{"compound": "HgCd3Sb4As4", "space_group": "No. 160", "method": "SOGGA", "near-Fermi-level density of states (DOS, window half-width ≈ 0.4 eV) [states/eV per atom]": 0.381}
{"compound": "AgScSe2", "space_group": "No. 10", "method": "r²SCAN", "volume [A^3/atom]": 23.8}
{"compound": "InSc3YN5", "space_group": "No. 44", "method": "r²SCAN", "ΔE_f [eV per atom]": -1.65}
{"compound": "HfSn3S8", "space_group": "P2", "method": "r²SCAN", "volume [A^3/atom]": 22.3}
{"compound": "PtS2", "space_group": "No. 186", "method": "MS-PBEl", "remark": "doubtful: it includes the strain energy of another functional's geometry", "ΔE_f [eV per atom]": -0.29, "expt.": "PtS2 (P-3m1): formation enthalpy -26 kcal/mol (298 K)"}
{"compound": "PdPtYLa", "space_group": "No. 216", "method": "HSE06", "near-Fermi-level density of states (DOS, window half-width ≈ 0.2 eV) [states/eV per atom]": 0.522, "mean magnitude of the group velocity on the Fermi surface [10⁵ m/s]": 6.914}
{"compound": "Cu4YLi", "space_group": "No. 216", "method": "LDA", "volume [A^3/atom]": 13.9}
{"compound": "Ag2MgGeS4", "space_group": "No. 111", "method": "r²SCAN", "single-crystal elastic constant C33 [GPa]": 79.14, "single-crystal elastic constant C44 [GPa]": 23.58, "Poisson's ratio (Hill)": 0.369, "longitudinal acoustic velocity (polycrystalline average) [km s⁻¹]": 4.532, "polycrystalline shear wave velocity [km s⁻¹]": 2.063, "θ_D from elastic constants [K]": 245.9}
{"compound": "Sn3CuAu4", "space_group": "No. 25", "method": "optPBE-vdW", "ΔE_f [eV per atom]": -0.06}
{"compound": "AuNb7", "space_group": "No. 123", "method": "optPBE-vdW", "single-crystal elastic constant C33 [GPa]": 257.1, "single-crystal elastic constant C44 [GPa]": 43.74, "Poisson's ratio (Hill)": 0.389, "longitudinal acoustic velocity (polycrystalline average) [km s⁻¹]": 4.860, "polycrystalline shear wave velocity [km s⁻¹]": 2.071, "θ_D from elastic constants [K]": 265.3}
{"compound": "CuAuBa2", "space_group": "No. 225", "method": "vdW-DF-cx", "ΔE_f [eV per atom]": -0.31}
{"compound": "KNaNb2O6", "space_group": "Pm", "system": "-2.25% biaxial strain in the (001) plane, other dimensions held", "method": "r²SCAN", "remark": "without LO-TO splitting", "highest optical phonon frequency at Γ [1/cm]": 904}
{"compound": "V", "space_group": "Im-3m", "system": "+1.5% uniaxial strain along [111], other dimensions held", "method": "r²SCAN", "near-Fermi-level density of states (DOS, window half-width ≈ 0.2 eV) [states/eV per atom]": 1.722, "mean magnitude of the group velocity on the Fermi surface [10⁵ m/s]": 4.032, "Drude plasma energy ħω_p averaged over directions [eV]": 8.081, "unscreened plasma energy in the basal plane [eV]": 8.054, "Drude plasma energy ħω_p along the c axis [eV]": 8.133, "direction-averaged resistivity scaling figure of merit (ρ_0λ) [10⁻¹⁶ Ω m²]": 3.564, "expt.": "unstrained V (Im-3m): plasma energy 5.2 eV, plasma energy 4.92 eV (from infrared Drude fit, optical)"}
{"compound": "AlCuLa2", "space_group": "No. 25", "method": "PBEsol", "ΔE_f [eV per atom]": -0.20}
{"compound": "Al2AgS3I", "space_group": "No. 8", "system": "at the lattice parameters of AgGa2S3I", "method": "PBEsol", "theoretical direct band gap [eV]": 1.824}
{"compound": "Al4YAg", "space_group": "No. 71", "system": "at the lattice parameters of MgYAl4", "method": "rVV10", "near-Fermi-level density of states (DOS, window half-width ≈ 0.2 eV) [states/eV per atom]": 0.437}